DFT results

At the DFT-PBE level, Ge shows a density of 5.029 g/cc, a nearest-neighbor distance averaged over all atoms of 2.498 Å, a cell parameter a of 5.768 Å and a minimum distance from Ge to any other atom of 2.498 Å. Measurements on it find a density of 5.32 g/cm³ (fcc, 293 K) and a = 5.658 Å (diamond, single crystal, 298 K, undoped).